At the r²SCAN+rVV10 level, Y4ScTe5 (I4/mmm, #139) shows an occupied Te 5p band centre relative to EF of -4.43 eV.

According to r²SCAN+rVV10, NdSbTe (P4/nmm) has an occupied Te 5s band centre relative to EF of -10.61 eV, a number of electrons in occupied 5p states per Te atom of 4.5 and an occupied Te 5p band centre relative to EF of -2.21 eV.